DFT results

formula; method; remark; result
ZrS2 on MoTeS; r²SCAN+rVV10; -; "adhesion energy 15.5 meV/Å^2; interlayer spacing 3.30 Å; interfacial dipole 0.0202 eV"
Pm-3m NiAl(110) on R-3m Ba3As2O8(01-12); r²SCAN+rVV10; -; "closest atomic contact across the interface 1.92 Å; interfacial dipole 2.68 eV"
Hf3Ge(110) grown on PrNbO4(010); r²SCAN+rVV10; -; "closest atomic contact across the interface 2.01 Å; interfacial dipole 0.252 eV"
Cu/InAlP2(110) metal-semiconductor junction; r²SCAN with HSE06 band edges; "this method failed a lab check: a barrier's change between two contacts on one III–V crystal; this method failed a lab check: a barrier's change between two nitrides or other such compounds on Si or Ge"; "φBn 1.11 eV; φBp 1.12 eV"
NiSi2(110) grown on NbAs(103); r²SCAN+rVV10; -; "work of separation W_sep 1.76 J/m2; closest atomic contact across the interface 2.28 Å; ΔΦ (film relative to the substrate) -0.221 eV"
SiSe2(010)/RbSmO2(0001) heterojunction; r²SCAN+rVV10 with HSE06 band edges; 4f levels left out; "valence band offset ΔEv (positive if lower in the substrate) -1.87 eV; conduction band offset ΔEc (positive if lower in the substrate) -4.09 eV"
RbLaSe2(0001)/GaAs(111)A heterojunction, fit 3; r²SCAN+rVV10 with HSE06 band edges; -; "valence band offset ΔEv (positive if lower in the substrate) 0.640 eV; conduction band offset ΔEc (positive if lower in the substrate) 2.20 eV"
ZrSi2(001) grown on Ca2Ge(001); r²SCAN+rVV10; this method failed a lab check: work of separation; work of separation W_sep 1.38 J/m2
a-Hf2Tm2O7 on a 4H-SiC substrate; DFT (r2SCAN); a learned potential made the glass; "insulator density 9.10 g/cm³; relative permittivity of the insulating film at optical frequencies 3.95"
Fm-3m YSe(100) on Pnma Sr3SiO(100); r²SCAN+rVV10; -; "closest atomic contact across the interface 2.84 Å; interfacial dipole 0.785 eV"
GaAs/In0.0625Al0.1875Ga0.75As0.625P0.375 interface, coherently strained to (001)-oriented GaAs; HSE06 with spin–orbit coupling; -; "conduction band offset ΔEc (positive if lower in the first layer) 0.265 eV; valence band offset ΔEv (positive if lower in the second layer) 0.224 eV; computed energy gap of the first layer 1.30 eV; computed energy gap of the second layer 1.79 eV"
1T'-MoTe2(001) grown on NbSb2(10-1); r²SCAN+rVV10; -; "work of separation W_sep 0.336 J/m2; closest atomic contact across the interface 3.02 Å; ΔΦ (film relative to the substrate) -0.146 eV"
GaP(110)/CeO2(110) heterojunction; r²SCAN+rVV10 with HSE06 band edges; -; "valence band offset ΔEv (positive if lower in the substrate) 2.58 eV; conduction band offset ΔEc (positive if lower in the substrate) 1.32 eV"
Pt2Ge(10-11) grown on monoclinic HfO2(11-1); r²SCAN+rVV10; this method failed a lab check: work of separation; work of separation W_sep 1.34 J/m2
TaSi2(0001) grown on BaMgF4(010), fit 2; r²SCAN+rVV10; this method failed a lab check: work of separation; work of separation W_sep 0.740 J/m2
a-HfO2 with a Mg metal gate; DFT (r2SCAN); a learned potential made the glass; work function Φ of the detached electrode 3.58 eV